At the r²SCAN level, Eu-151 Mossbauer data on orthorhombic SrEuSi (Pnma) shows an isomer shift against EuF3 (Eu) of -7.3 mm/s, a quadrupole coupling (Eu) of 6.78 mm/s, a field gradient Vzz (Eu) of 5.39 ×10²¹ V/m² and a field gradient's asymmetry (Eu) of 0.27. According to r2SCAN+rVV10, Eu-151 Mossbauer data on monoclinic LaEuBr<sub>4</sub> (C2/c) has an isomer shift against EuF3 (Eu) of -14.6 mm/s, a quadrupole coupling (Eu) of 5.14 mm/s, a field gradient Vzz (Eu) of 4.09 ×10²¹ V/m² and a field gradient's asymmetry (Eu) of 0.85. At the r²SCAN level, Eu-151 Mossbauer data on orthorhombic EuBiW<sub>2</sub>O<sub>9</sub> (Pnma) shows an isomer shift against EuF3 (Eu) of 1.6 mm/s. At the r²SCAN level, Eu-151 Mossbauer data on rhombohedral EuZr(BO<sub>3</sub>)<sub>2</sub> (R-3) shows an isomer shift against EuF3 (Eu) of -14.0 mm/s, a quadrupole coupling (Eu) of -5.18 mm/s, a field gradient Vzz (Eu) of -4.12 ×10²¹ V/m² and a field gradient's asymmetry (Eu) of 0.00. According to r²SCAN, Eu-151 Mossbauer data on triclinic KEuMo<sub>2</sub>O<sub>8</sub> (P-1) has an isomer shift against EuF3 (Eu) of 1.3 mm/s. According to r²SCAN, Eu-151 Mossbauer data on hexagonal EuCuSb (P6<sub>3</sub>/mmc) has an isomer shift against EuF3 (Eu) of -10.8 mm/s, a quadrupole coupling (Eu) of -1.79 mm/s, a field gradient Vzz (Eu) of -1.42 ×10²¹ V/m² and a field gradient's asymmetry (Eu) of 0.00. At the r²SCAN level, Eu-151 Mossbauer data on orthorhombic LaEuZr<sub>2</sub>O<sub>7</sub> (Imma) shows an isomer shift against EuF3 (Eu) of -0.3 mm/s. According to r²SCAN, Eu-151 Mossbauer data on double perovskite Sr<sub>2</sub>EuSbO<sub>6</sub> has an isomer shift against EuF3 (Eu) of 2.6 mm/s. According to r²SCAN, the 151Eu Mössbauer spectrum of EuRh3Ge7 (R-3c) has an isomer shift against EuF3 (Eu) of -8.0 mm/s, a quadrupole coupling (Eu) of 3.63 mm/s, a field gradient Vzz (Eu) of 2.89 ×10²¹ V/m² and a field gradient's asymmetry (Eu) of 0.00. According to r²SCAN, Eu-151 Mossbauer data on monoclinic CsRb<sub>2</sub>EuF<sub>6</sub> (C2/m) has an isomer shift against EuF3 (Eu) of 2.3 mm/s. At the r²SCAN level, Eu-151 Mossbauer data on monoclinic EuBiO<sub>2</sub>F (P2<sub>1</sub>/m) shows an isomer shift against EuF3 (Eu) of -8.3 mm/s. At the r²SCAN level, Eu-151 Mossbauer data on orthorhombic EuAg<sub>2</sub>SiS<sub>4</sub> (I222) shows an isomer shift against EuF3 (Eu) of -14.3 mm/s, a quadrupole coupling (Eu) of -10.91 mm/s, a field gradient Vzz (Eu) of -8.68 ×10²¹ V/m² and a field gradient's asymmetry (Eu) of 0.07. According to r2SCAN+rVV10, Eu-151 Mossbauer data on triclinic C<sub>12</sub>H<sub>10</sub>Eu<sub>2</sub>O<sub>16</sub> (P-1) has an isomer shift against EuF3 (Eu) of 1.1 mm/s. At the r²SCAN level, the 151Eu Mössbauer spectrum of EuNb2V2O11 (R-3m) shows an isomer shift against EuF3 (Eu) of -11.2 mm/s, a quadrupole coupling (Eu) of -32.02 mm/s, a field gradient Vzz (Eu) of -25.5 ×10²¹ V/m² and a field gradient's asymmetry (Eu) of 0.07. At the r²SCAN level, Eu-151 Mossbauer data on tetragonal EuPb (P4/mmm) shows an isomer shift against EuF3 (Eu) of -9.2 mm/s, a quadrupole coupling (Eu) of -8.10 mm/s, a field gradient Vzz (Eu) of -6.45 ×10²¹ V/m² and a field gradient's asymmetry (Eu) of 0.00. According to r²SCAN, Eu-151 Mossbauer data on monoclinic Eu<sub>2</sub>YTaO<sub>6</sub> (P2<sub>1</sub>/c) has an isomer shift against EuF3 (Eu) of -12.2 mm/s, a quadrupole coupling (Eu) of -13.52 mm/s, a field gradient Vzz (Eu) of -10.8 ×10²¹ V/m² and a field gradient's asymmetry (Eu) of 0.19. According to r²SCAN, the 151Eu Mössbauer spectrum of Eu2Rh5B4 (Fmmm) has an isomer shift against EuF3 (Eu) of -6.0 mm/s, a quadrupole coupling (Eu) of -21.38 mm/s, a field gradient Vzz (Eu) of -17.0 ×10²¹ V/m² and a field gradient's asymmetry (Eu) of 0.90. According to r²SCAN, Eu-151 Mossbauer data on tetragonal Eu<sub>2</sub>AgGa<sub>7</sub> (P-4m2) has an isomer shift against EuF3 (Eu) of -10.5 mm/s, a quadrupole coupling (Eu) of -4.84 mm/s, a field gradient Vzz (Eu) of -3.85 ×10²¹ V/m² and a field gradient's asymmetry (Eu) of 0.93. According to r²SCAN, Eu-151 Mossbauer data on tetragonal EuRh<sub>2</sub>Ge<sub>2</sub> (I4/mmm) has an isomer shift against EuF3 (Eu) of -8.5 mm/s, a quadrupole coupling (Eu) of -12.75 mm/s, a field gradient Vzz (Eu) of -10.1 ×10²¹ V/m² and a field gradient's asymmetry (Eu) of 0.00. According to r²SCAN, Eu-151 Mossbauer data on rhombohedral Ra<sub>2</sub>EuB<sub>6</sub>O<sub>12</sub> (R-3) has an isomer shift against EuF3 (Eu) of -13.5 mm/s, a quadrupole coupling (Eu) of -20.15 mm/s, a field gradient Vzz (Eu) of -16.0 ×10²¹ V/m² and a field gradient's asymmetry (Eu) of 0.00. According to r²SCAN, Eu-151 Mossbauer data on Chevrel-phase EuMo<sub>6</sub>Se<sub>8</sub> has an isomer shift against EuF3 (Eu) of -11.0 mm/s, a quadrupole coupling (Eu) of -14.30 mm/s, a field gradient Vzz (Eu) of -11.4 ×10²¹ V/m² and a field gradient's asymmetry (Eu) of 0.14. At the r²SCAN level, Eu-151 Mossbauer data on cubic KEuFeH<sub>6</sub> (F-43m) shows an isomer shift against EuF3 (Eu) of -10.6 mm/s, a quadrupole coupling (Eu) of 6.85 mm/s, a field gradient Vzz (Eu) of 5.45 ×10²¹ V/m² and a field gradient's asymmetry (Eu) of 0.00. According to r²SCAN, Eu-151 Mossbauer data on orthorhombic CsEuMnO<sub>3</sub> (Cmcm) has an isomer shift against EuF3 (Eu) of -1.8 mm/s. At the r²SCAN level, Eu-151 Mossbauer data on orthorhombic BaEu<sub>2</sub>Mn<sub>2</sub>O<sub>7</sub> (Cmcm) shows an isomer shift against EuF3 (Eu) of -4.1 mm/s. According to r2SCAN+rVV10, Eu-151 Mossbauer data on trigonal TlEu<sub>2</sub>S<sub>3</sub> (P-3m1) has an isomer shift against EuF3 (Eu) of -5.5 mm/s. At the r²SCAN level, Eu-151 Mossbauer data on tetragonal EuAu<sub>2</sub>Ge<sub>2</sub> (I4/mmm) shows an isomer shift against EuF3 (Eu) of -10.9 mm/s, a quadrupole coupling (Eu) of -1.36 mm/s, a field gradient Vzz (Eu) of -1.08 ×10²¹ V/m² and a field gradient's asymmetry (Eu) of 0.19. At the r²SCAN level, Eu-151 Mossbauer data on TlEuMo₂O₈ (P4/nnc, tetragonal) shows an isomer shift against EuF3 (Eu) of 1.0 mm/s. According to r²SCAN, Eu-151 Mossbauer data on trigonal Eu<sub>2</sub>MgH<sub>6</sub> (P-3m1) has an isomer shift against EuF3 (Eu) of -11.7 mm/s, a quadrupole coupling (Eu) of -12.44 mm/s, a field gradient Vzz (Eu) of -9.90 ×10²¹ V/m² and a field gradient's asymmetry (Eu) of 0.00. According to r²SCAN, Eu-151 Mossbauer data on orthorhombic EuReH<sub>9</sub> (Cmcm) has an isomer shift against EuF3 (Eu) of -14.3 mm/s, a quadrupole coupling (Eu) of -6.68 mm/s, a field gradient Vzz (Eu) of -5.32 ×10²¹ V/m² and a field gradient's asymmetry (Eu) of 0.66. At the r²SCAN level, Eu-151 Mossbauer data on tetragonal EuCoSiN (P4/nmm) shows an isomer shift against EuF3 (Eu) of -5.9 mm/s. According to r²SCAN, the 151Eu Mössbauer spectrum of LiEuAsS3 (P21/c) has an isomer shift against EuF3 (Eu) of -11.6 mm/s, a quadrupole coupling (Eu) of 3.56 mm/s, a field gradient Vzz (Eu) of 2.83 ×10²¹ V/m² and a field gradient's asymmetry (Eu) of 0.30. According to r²SCAN, the 151Eu Mössbauer spectrum of LiEu4B3N6 (Im-3m) has an isomer shift against EuF3 (Eu) of -10.3 mm/s, a quadrupole coupling (Eu) of -22.70 mm/s, a field gradient Vzz (Eu) of -18.1 ×10²¹ V/m² and a field gradient's asymmetry (Eu) of 0.00.